Calculated properties

Compound, Space group, Theory, Remark, Result
Fm-3m BaO(100) on Im-3 IrP3(100), -, r2SCAN+rVV10, -, interface separation energy 1.23 J/m²; shortest distance across the interface 1.59 Å; interfacial dipole -2.90 eV
W(110)/N-terminated Ta₂N(112̄1) stack, -, r2SCAN+rVV10, -, work of interfacial separation per unit area 3.91 J/m²; work of adhesion Wad (at most 2γ_metal) 3.91 J/m²; wetting angle θ 90.0 °; interlayer distance at the interface 1.39 Å
P4/nmm WO3(001) on P2/c GdTaO4(001), -, r2SCAN+rVV10, -, interface separation energy 1.15 J/m²; shortest distance across the interface 1.94 Å; interfacial dipole -0.424 eV
MgAl2S4 on HfNCl, -, HSE06 with r2SCAN's spin-orbit shift, -, theoretical Eg(HfNCl) 3.37 eV; theoretical Eg(MgAl₂S₄) 3.02 eV
Al(110)/single-layer SnSe, -, r2SCAN+rVV10 with HSE06 band edges, "the sheet didn't stay whole; this method failed a lab check: a barrier's change between two contacts, against spectra", electron injection barrier 0.572 eV; hole injection barrier 0.973 eV
Fm-3m Li2S(110) on Pnma CsPbBr3(010), -, r2SCAN+rVV10 with HSE06 band edges, -, valence band offset Ev(Li₂S) − Ev(CsPbBr₃) -0.712 eV; conduction band offset Ec(Li₂S) − Ec(CsPbBr₃) 1.95 eV
monolayer WSSe (Se side down) on TiC(100), -, r2SCAN+rVV10 with HSE06 band edges, "this method failed a lab check: a barrier's change between two contacts, against spectra", electron injection barrier 1.20 eV; hole injection barrier 0.735 eV
P-3m1 Sc2C(01-11) on Fm-3m LiCl(100), -, r2SCAN+rVV10 with HSE06 band edges, this method failed a lab check: a barrier's change between two metals on one substrate, electron injection barrier 2.58 eV; hole injection barrier 5.31 eV
"P6₃/mmc Hf(0001)/F4̄3m BAs(111)B junction, lattice match 2", -, r2SCAN+rVV10, -, shortest distance across the interface 2.22 Å; interfacial dipole -0.128 eV
MgSe/GaAs on In0.3125Ga0.6875As(110), -, HSE06 + SOC, this method failed a lab check: barrier for electrons, conduction band offset Ec(GaAs) − Ec(MgSe) -0.760 eV
Fm3̄m Ir(100)/I4₁/a CaMoO₄(001) junction, -, r2SCAN+rVV10, -, shortest distance across the interface 2.02 Å; interfacial dipole 1.25 eV
F4̄3m CuI(110) with a P6₃/mmc Ti(101̄1) overlayer, -, r2SCAN+rVV10 with HSE06 band edges, this method failed a lab check: a barrier's change between two metals on one substrate, electron injection barrier 1.23 eV; hole injection barrier 1.32 eV
Fm3̄m TaN(100)/P4/nmm LaOCl(001) junction, -, r2SCAN+rVV10, this method failed a lab check: work of separation, interface separation energy 0.422 J/m²
NaBaTiSbO₆, #129, r²SCAN, -, shear modulus G 90 GPa; tensile modulus 224 GPa
Mo/CdSe(101̄0) interface, -, r²SCAN, -, γ_int 1.18 J/m²
F-43m YNiSb(110) on F-43m YPtSb(110), -, r2SCAN+rVV10 with HSE06 band edges, -, valence band offset Ev(YNiSb) − Ev(YPtSb) -0.560 eV; conduction band offset Ec(YNiSb) − Ec(YPtSb) -0.801 eV
"Im3̄m Mo(110)/I4₁/amd YPO₄(100) junction, lattice match 2", -, r2SCAN+rVV10, -, shortest distance across the interface 2.18 Å; interfacial dipole 0.452 eV
Fd3̄m Si(110)/Fm3̄m K₂Se(110) junction, -, r2SCAN+rVV10, -, interface separation energy 0.807 J/m²; shortest distance across the interface 2.34 Å; interfacial dipole 2.85 eV
P6₃/mmc Zr₂InN(0001)/P4₂/mnm MgSb₂O₆(001) junction, -, r2SCAN+rVV10, this method failed a lab check: work of separation, interface separation energy 5.87 J/m²
Fm3̄m LaS(100)/Fm3̄m ThP(100) junction, -, r2SCAN+rVV10, -, interface separation energy 2.03 J/m²; shortest distance across the interface 2.92 Å; contact potential difference (CPD) -0.850 eV
Fm3̄m CaO(100) with a P6₃/mmc Nd(0001) overlayer, -, r2SCAN+rVV10 with HSE06 band edges, this method failed a lab check: a barrier's change between two metals on one substrate; 4f levels left out, electron injection barrier 1.05 eV; hole injection barrier 4.26 eV
Re(0001)/corundum-type In₂O₃(0001) stack, -, r2SCAN+rVV10 with HSE06 band edges, -, electron injection barrier -0.239 eV
F4̄3m AlSb(110) with a P4₁2₁2 Ti₅Si₄(100) overlayer, -, r2SCAN+rVV10 with HSE06 band edges, this method failed a lab check: a barrier's change between two metals on one substrate, electron injection barrier 1.19 eV; hole injection barrier 0.360 eV
"F4̄3m GaN(111)B/P6₃mc ZnO(0001)A junction, lattice match 2", -, r2SCAN+rVV10, -, interface separation energy 5.13 J/m²; shortest distance across the interface 1.91 Å; interfacial dipole 1.73 eV